r²SCAN predicts that a neutral Ga vacancy in Ga2Sn2Bi in I4/mmm (25-atom cell, from the pure elements) (remark: doubtful: the cells may differ in a second way, such as a distortion that only some of them made, so their differences needn't come from the stated change) has a formation enthalpy of -0.25 eV.
PET-OMat-S (machine-learned potential) predicts that a neutral Ta vacancy in TiTa2Nb6 in C2/m (36-atom cell, from the pure elements) has a formation enthalpy of 2.61 eV.
LDA gives a Pb$_{\mathrm{Fe}}^{0}$ center (site 2 of 2) in PbFe$_2$P$_4$O$_{14}$ in P-1, no. 2 (vs. pure elements, 42 atoms/cell) (remark: not the ground state; doubtful: it includes the strain energy of another functional's geometry) a formation enthalpy of 1.58 eV.
GGA-PBEsol predicts that a V$_{\mathrm{Ga}}^{0}$ center (site 1 of 6) in ordered GaAs$_{0.25}$Sb$_{0.75}$ in Cm, no. 8 (vs. pure elements, 32 atoms/cell) has a formation enthalpy of 2.04 eV.
HSE predicts that a neutral Ga-on-In antisite (site 1 of 4) in In2Ga2P3As in P1 (32-atom cell, from the pure elements) (remark: doubtful: it includes the strain energy of another functional's geometry) has a formation enthalpy of -0.33 eV.
r2SCAN+D3(BJ) gives a neutral S vacancy (site 4 of 4) in CsIn5S8 in C2/m (28-atom cell, from the pure elements) a formation enthalpy of 2.61 eV.
r2SCAN+D3(BJ)+SOC predicts that a Bi$_{\mathrm{i}}^{0}$ center in Ca$_5$Bi$_3$O$_{12}$ in P-62m, no. 189 (vs. pure elements, 40 atoms/cell) has a formation enthalpy of 0.33 eV.
r²SCAN gives a Li$_{\mathrm{i}}^{0}$ center in Ba$_3$InSe$_4$Cl in I4/mcm, no. 140 (vs. pure elements, 36 atoms/cell) a formation enthalpy of 0.49 eV.
PET-MAD-S 1.6 (machine-learned potential) gives a neutral F interstitial in AgTeF6 in Fm-3m (32-atom cell, from the pure elements) a formation enthalpy of 0.23 eV.
r²SCAN gives a Ga$_{\mathrm{Ba}}^{0}$ center in BaAu$_3$Ga$_2$ in P6/mmm, no. 191 (vs. pure elements, 36 atoms/cell) a formation enthalpy of 2.53 eV.
r²SCAN predicts that a neutral Si-on-Sn antisite (site 5 of 5) in Sn5Ge3Si4 in Pm (24-atom cell, from the pure elements) has a formation enthalpy of 0.00 eV.
GGA-PBEsol predicts that an Y$_{\mathrm{Pt}}^{0}$ center (site 2 of 5) in Y$_2$Pt$_8$P in Cm, no. 8 (vs. pure elements, 33 atoms/cell) has a formation enthalpy of 0.95 eV.
GGA-PBEsol predicts that a v$_{\mathrm{V}}^{0}$ center (site 1 of 2) in V$_2$W$_3$N$_5$ in Cm, no. 8 (vs. pure elements, 30 atoms/cell) has a formation enthalpy of 0.94 eV.
PET-OMat-S (machine-learned potential) gives a Sc$_{\mathrm{i}}^{0}$ center in Sc$_2$Se in P-3m1, no. 164 (Se-rich case, periodic cell with 27 atoms) (remark: doubtful: a label or description may not fit the structure that was computed) a formation enthalpy of 3.35 eV.
r²SCAN predicts that a C$_{\mathrm{Si}}^{0}$ center (site 2 of 3) in NbWSi$_3$C$_5$ in P3m1, no. 156 (vs. pure elements, 40 atoms/cell) has a formation enthalpy of 4.56 eV.
HSE predicts that a V$_{\mathrm{Sr}}^{0}$ center (4-fold site) in Sr$_6$ZnBi$_2$ in P31m, no. 157 (vs. pure elements, 27 atoms/cell) (remark: doubtful: it includes the strain energy of another functional's geometry) has a formation enthalpy of 0.45 eV.